{"formula": "amorphous SiO2 with 4.1 OH per nm²", "case": "MoO2Cl2 adsorbed on a full inhibitor layer of HCOOH (bound by HCOOH + OH* → CHO2* + H2O; 4.1 per nm²), less one molecule per cell,, 1.45 nm² cell", "xc": "r2SCAN+rVV10", "remark": "one patch of a glass that a learned potential made; the slab has a lower form", "nearest-neighbour distance from the molecule's Mo to inhibitor O [Å]": 2.55, "z-position of the precursor Mo relative to the top heavy atom of the undisturbed layer [Å]": -0.3, "net Bader charge of the adsorbed molecule [e]": -0.04}
{"formula": "reaction AlH3(N(CH3)3)* → AlH3* + N(CH3)3* on Al/Sc-terminated Al3Sc(111) precovered with 10.3 Sc per nm²", "case": "1.16 nm² cell", "xc": "RPBE//rev-vdW-DF2", "remark": "the clean surface's value is doubtful; further bonds break past the saddle", "transition-state energy relative to that on the clean surface, both referenced to the gas phase [eV]": -1.18}
{"formula": "gas-phase dissociation Ir(C5Me5)(CO)⁻ → Ir(CO) + C5Me5⁻", "xc": "ωB97M-V//ωB97X-D3(BJ)", "remark": "not checked against measurements", "dissociation energy at 0 K [eV]": 3.30}
{"formula": "the aqueous conversion of [RuOF3(OH)(H2O)] (distorted octahedral, singlet) to [RuOF3(OH)(H2O)] (octahedral, triplet)", "xc": "LC-ωPBE-D3(BJ)/SMD//B3LYP-D4 with no outer waters", "remark": "not checked against measurements", "standard free energy change ΔG° at 25 °C [kJ/mol]": 7.5}
{"formula": "adsorbate-free amorphous HfO2", "case": "tetrakis(dimethylamido)hafnium adsorbed, 1.19 nm² cell", "xc": "rev-vdW-DF2//r2SCAN+rVV10", "remark": "this method missed its lab check on desorption; one patch of a glass that a learned potential made; the adsorbed molecule has a nearly broken bond", "ΔE_ads for the molecularly adsorbed state (negative = stable) [eV]": -3.29}
{"formula": "hydrogenated amorphous carbon (a-C:H) with 36% H (modelled as C96H54)", "case": "one Ar atom", "xc": "r2SCAN on r2SCAN+rVV10 geometries", "remark": "not checked against measurements; the glass is a bond-switching model", "energy of solution at the energetically preferred site (w.r.t. the free gas, negative means bound, median of 5 model cells) [eV]": -0.04}
{"formula": "substrate-free Hf0.5Zr0.5O2 film with a thickness of 6 cation layers, cut parallel to the (010) plane of the polar Pca21 crystal", "case": "polar axis c, Hf and Zr in alternate planes, at -3% biaxial strain, bare", "xc": "r2SCAN+rVV10", "remark": "not checked against measurements", "vertical distance from cation layer 1 to cation layer 2, counted from the surface and averaged over the upper and lower faces [Å]": 2.647, "vertical distance from cation layer 2 to cation layer 3, counted from the surface and averaged over the upper and lower faces [Å]": 2.741, "vertical distance from cation layer 3 to cation layer 4, counted from the surface and averaged over the upper and lower faces [Å]": 2.408}
{"formula": "InGaZnO4 in the amorphous phase", "case": "O atom (bonded to 1 In, 2 Ga and 1 Zn at 1.90 to 2.25 Å), defect-free, quenched sample 3", "xc": "DFT-r2SCAN", "remark": "such values missed their lab check; a learned potential made the glass", "¹⁷O quadrupole coupling C_Q (eQV_zz/h) [MHz]": 3.35, "electric field gradient asymmetry parameter": 0.24}
{"formula": "product complex of the gas-phase reaction Hf(CH3)2Cp2 + HOSiH2OSiH2OH → Hf(OSiH2OSiH2OH)(CH3)2Cp + CpH", "case": "singlet; second reactant: a molecular model of a pair of neighbouring silanols; surface modeled: silica", "xc": "PBE0-D3(BJ)//ωB97X-D3(BJ)", "remark": "not checked against measurements", "relative enthalpy at 298 K (vs. separated reactants) [kJ/mol]": -45.7}
{"formula": "the aqueous cleavage of the Si-N bond of Si(NHSiH3)F2-NHSiH3 (a cluster model of silicon nitride) by F⁻", "case": "3 further explicit waters, etchant at 1 mol/L, associative path", "xc": "ωB97M-V/C-PCM//B3LYP-D4", "remark": "this method missed its lab check", "Gibbs energy change ΔG for forming the prereaction complex from the separated reactants at 25 °C [kJ/mol]": 24.5, "ΔG_TS1 referenced to the separate reactants (Si–O bond making and H transfer, T = 25 °C) [kJ/mol]": 42.8, "ΔG(INT1, adduct) at 25 °C relative to separated reactants [kJ/mol]": 9.5, "G(TS2, 2 H transfers) − G(separated reactants) at 25 °C [kJ/mol]": 45.3, "Gibbs energy ΔG of the 2nd intermediate (addition complex) relative to the infinitely separated reactants at 25 °C [kJ/mol]": 8.2, "G(TS3, Si-F forming) − G(separated reactants) at 25 °C [kJ/mol]": 44.5}
{"formula": "Ta2O5 glass", "case": "one H2 molecule, at one cell's lowest site, centred 3.15 Å from the nearest atom of the undisturbed glass, closest contact H to O 2.85 Å, at rest", "xc": "r2SCAN+rVV10", "remark": "a learned potential made the glass", "net Bader charge on the molecule [e]": 0.01, "bond length of the molecule [Å]": 0.748, "Δr_max of the host atoms [Å]": 0.01, "glass deformation energy E_def [eV]": 0.00}
{"formula": "α-AlF3(01-12) at its fivefold site", "case": "reaction Al* + 3 F* + 3 SiI4(g) → Al vacancy + AlI3(g) + 3 SiFI3(g) at a top Al atom (originally bonded to 5 F), 1.92 nm² cell", "xc": "HSE06-D3(BJ)//r2SCAN+rVV10", "remark": "r2SCAN+rVV10 missed its lab check on which materials etch", "ΔE_overall per atom removed [eV]": 4.67}
{"formula": "hydrogenated amorphous silicon, with 10% H (modelled as H12Si108)", "case": "one CO2 molecule, at one cell's lowest site, centred 2.53 Å from the nearest atom of the undisturbed glass, closest contact O to H 2.52 Å", "xc": "rev-vdW-DF2 on r2SCAN+rVV10 geometries", "remark": "not checked against measurements; a learned potential made the glass; for the intact gas, which may also react with the glass", "insertion energy (from the gas phase, negative when bound) [eV]": -0.26}
{"formula": "surface-bound SiCl2 on (210)-oriented TiSi (silicon termination, axial lengths b < c < a)", "xc": "r2SCAN+rVV10//rev-vdW-DF2", "remark": "the same calculation in rev-vdW-DF2 missed its lab check on binding energies", "harmonic ΔG_ads at 200 °C, 10 Pa [eV]": -1.31, "harmonic ΔG_ads at 300 °C, 10 Pa [eV]": -1.05, "harmonic ΔG_ads at 400 °C, 10 Pa [eV]": -0.79}
{"formula": "GaAs", "sg": "F-43m", "case": "interstitial H at the As core of the 90° Shockley partial, Burgers vector 1/6⟨112⟩, line along ⟨110⟩, glide plane (111), core structure: glide set, with the double-period reconstruction, one defect per 16.0 Å of line", "xc": "dielectric-dependent r2SCAN hybrid on r2SCAN geometries", "remark": "the same calculation in r2SCAN missed its lab check in Si; includes the potential of a charged line, which depends on the cell", "Eb to the dislocation (Eb > 0 attractive), EF at midgap, q_core = -1, q_bulk = +1 [eV]": 1.35}
{"formula": "c-boron monoarsenide", "case": "fluorine dopant on an arsenic site, neutral, F relaxed off the site", "xc": "r2SCAN + T-matrix and Boltzmann transport", "remark": "this method missed its lab check", "phonon thermal conductivity at 300 K and a defect density of 1 × 10¹⁷ cm⁻³ [W m⁻¹ K⁻¹]": 1400, "κph (T = 300 K, n_def = 1 × 10¹⁸ cm⁻³) [W m⁻¹ K⁻¹]": 1070, "phonon contribution to the thermal conductivity at 300 K with 1 × 10¹⁹ defects per cm³ [W m⁻¹ K⁻¹]": 381, "lattice thermal conductivity (LTC) with 1 × 10^20 defects/cm^3 at T = 300 K [W m⁻¹ K⁻¹]": 97.8}
{"formula": "amorphous In2O3", "case": "O atom (bonded to 3 In; 2.74 Å from the defect) at interstitial H (charge -1; as H on metal; nearest metals In at 1.8 Å, In at 2.2 Å, In at 2.8 Å, In at 3.4 Å and In at 3.5 Å)", "xc": "DFT-r2SCAN", "remark": "not checked against measurements; a learned potential made the glass; usually not the lowest form at this charge; without the cell's charged background, about 0.2 eV higher per unit of positive charge; with the core hole its sign may differ", "O 1s binding energy shift in the initial-state approximation, relative to the O mean in the pristine film [eV]": -0.71, "initial-state chemical shift of the O 1s XPS binding energy from the same atom's defect-free value [eV]": -0.10}
{"formula": "otherwise H-covered Si(110)", "case": "band of the symmetric Ge-H stretch of GeH3 bonded to Ge (one mode per cell) at the reacting site before the step GeH3* → GeH* + H2(g) (at two bonded surface atoms (Ge-GeH3 and Ge-H)), 1.3 nm² cell", "xc": "rev-vdW-DF2", "average length of the stretching bonds [Å]": 1.544}
{"formula": "gallium monophosphide", "case": "antimony dopant on a phosphorus site, neutral, 1e20 defects/cm³", "xc": "PBEsol (partly with r2SCAN force constants) + T-matrix and Boltzmann transport", "remark": "the same calculation in r2SCAN missed its lab check", "average phonon-defect scattering rate at 0.5 THz [ns⁻¹]": 0.022, "average phonon-defect scattering rate at 1 THz [ns⁻¹]": 0.50, "average phonon-defect scattering rate at 1.5 THz [ns⁻¹]": 6.4, "average phonon-defect scattering rate at 2 THz [ns⁻¹]": 110, "average phonon-defect scattering rate at 3 THz [ns⁻¹]": 41}
{"formula": "freestanding (100)-oriented nonpolar Pbcn ZrO2 thin film with a thickness of 5 cation layers", "case": "indexed on a 5.0 × 5.6 × 5.2 Å cell, bare", "xc": "r2SCAN+rVV10", "remark": "not checked against measurements; the Pbcn crystal isn't quite a minimum; it may have no barrier to the lower form; only metastable; the k-mesh can miss a band edge", "energy from the valence band maximum to the vacuum level (average of both surfaces) [eV]": 7.33, "EA (average of both surfaces) [eV]": 3.31, "theoretical band gap (counting any surface states) [eV]": 4.02}
{"formula": "PtPb", "sg": "P63/mmc, hexagonal", "case": "(10-10) top surface, current along [-12-10], single crystal with fully diffuse surfaces", "xc": "r2SCAN + a Boltzmann size-effect model", "remark": "not checked against measurements; its bulk resistivity comes from a calculation that missed its lab check", "square-wire resistivity at 295 K and 5 nm linewidth [μΩ·cm]": 31.3, "square-wire resistivity at 295 K and 10 nm linewidth [μΩ·cm]": 22.3, "square-wire resistivity at 295 K and 20 nm linewidth [μΩ·cm]": 17.8}
{"formula": "the gas-phase ion-pair formation e⁻ + HfCl3(OMe) → HfCl3⁻ + OCH3⁺ (rearranged) + e⁻", "xc": "CCSD(T)//ωB97X-D3(BJ)", "remark": "not checked against measurements", "reaction threshold energy from thermochemistry at 0 K [eV]": 11.14}
{"formula": "In-Ga-Zn oxide (amorphous, 5:1:3 metal atomic ratio)", "case": "Ga atom (neighbours O at 1.93, 1.93, 1.99 and 2.03 Å; H at 1.66 Å; nearest metal Zn at 3.12 Å; 1.66 Å from the defect) at an O vacancy holding two H (charge 0; as two H on metals; the missing O was bonded to 3 In and 1 Ga; nearest metals Ga at 1.9 Å, In at 2.3 Å, In at 2.3 Å, In at 2.4 Å and In at 3.5 Å)", "xc": "LAK ΔSCF on r2SCAN geometries", "remark": "not checked against measurements; a learned potential made the glass", "Ga 2p core-level binding energy shift relative to the Ga average in the defect-free film [eV]": 0.16}
{"formula": "YCu2Sn2", "sg": "P4/nmm, tetragonal", "case": "r2SCAN structure", "xc": "DFT-r2SCAN", "Sharvin conductance per unit area through the (001) plane [×10¹⁵ S/m²]": 0.380, "Sharvin conductance per unit area through the (100) plane [×10¹⁵ S/m²]": 0.497, "Sharvin conductance per unit area through the (110) plane [×10¹⁵ S/m²]": 0.476, "Sharvin conductance per unit area through the (101) plane [×10¹⁵ S/m²]": 0.494, "Sharvin conductance per unit area through the (111) plane [×10¹⁵ S/m²]": 0.475}
{"formula": "w-ZnO:Mg with Mg at 33.3% of cation sites", "case": "(0001) film at 0% biaxial strain, one quasi-random Zn32Mg16O48 cell", "xc": "r2SCAN+rVV10", "remark": "this method missed its lab check", "ε∞,⊥": 3.66, "out-of-plane optical dielectric constant (parallel to c)": 3.73}
{"formula": "GeSi3", "sg": "P-4m2, tetragonal", "case": "zinc dopant on a germanium site, an ordered alloy", "xc": "r2SCAN with HSE06 band edges", "remark": "this method missed its lab check", "(-2/-1) double acceptor level above the valence band [eV]": 0.46, "(-2/-1) double acceptor level below the conduction band [eV]": 0.47}
{"formula": "gas-phase dissociative electron attachment e⁻ + GeH2(NMe2) → GeH2⁻ + NMe2", "xc": "r2SCAN-D4//ωB97X-D3(BJ)", "remark": "not checked against measurements", "reaction threshold energy from thermochemistry at 0 K [eV]": 0.86}
{"formula": "gaseous CH2NH2", "case": "name: aminomethyl radical", "xc": "B2GP-PLYP-D3(BJ)//ωB97X-D3(BJ)", "remark": "not checked against measurements", "first vertical ionization energy [eV]": 7.00}
{"formula": "PtAg3", "sg": "Pm-3m, cubic", "case": "averaged over orientations, single crystal with fully diffuse surfaces", "xc": "PBEsol + a Boltzmann size-effect model", "remark": "not checked against measurements; its bulk resistivity comes from a calculation that missed its lab check", "square-wire resistivity at 295 K and 5 nm linewidth [μΩ·cm]": 22.3, "square-wire resistivity at 295 K and 10 nm linewidth [μΩ·cm]": 12.6, "square-wire resistivity at 295 K and 20 nm linewidth [μΩ·cm]": 7.68, "square-wire resistivity at 295 K and 50 nm linewidth [μΩ·cm]": 4.64}
{"formula": "the aqueous cleavage of the Ge-H bond of GeH2(SiH3)-H (a cluster model of SiGe) by HF2⁻", "case": "3 further explicit waters, etchant at 1 mol/L, direct path with no adduct", "xc": "DLPNO-CCSD(T)/CBS//B3LYP-D4 plus ωB97M-V/SMD solvation", "remark": "this method missed its lab check; ωB97M-V's barriers for Ge and SiGe are far above those from measured etch rates", "Gibbs energy of activation at 25 °C taken as the largest increase from the reactants or any preceding minimum [kJ/mol]": 147.4, "base-10 logarithm of the per-bond Eyring rate in s⁻¹ at 25 °C and an etchant concentration of 1 mol L⁻¹": -13.0}
{"formula": "reaction MoCp(CO)2* → Mo(CO)2* + (Cp)* on Mo(321)", "xc": "optB88-vdW//rev-vdW-DF2", "remark": "the same calculation in rev-vdW-DF2 missed its lab check; the saddle has no imaginary mode on a rigid slab; the barrier may be too low, as DFT didn't follow the whole path; the saddle is mainly another motion than the bond's breaking", "forward barrier Ea,fwd, referenced to the adsorbed reactant [eV]": 0.37}
{"formula": "IrAl", "sg": "Pm-3m, cubic", "case": "suspended (110)-oriented film, 1.48 nm in thickness,, 7 atomic layers", "xc": "RPBE on rescaled r2SCAN geometries", "electronic density of states at the Fermi energy, N(EF) [states/(eV atom)]": 0.283}